Computed values

At the r2SCAN meta-GGA level, GaRh2La2 (C2/c, no. 15) shows a net spin moment of 0.00 μB per atom.